Computed values

[r2SCAN+SOC] L12 ScGa3: density of states N(E) averaged over approximately E_F ± 0.4 eV = 0.354 states/eV per atom
[HSE06 hybrid DFT] Na2CdSiSeS3 (Cm): a-axis length = 6.527 Å, unit-cell parameter b = 10.31 Å, length of lattice vector c = 6.024 Å, volumetric mass density = 3.430 g/cm3, mean nearest-neighbour distance = 2.411 Å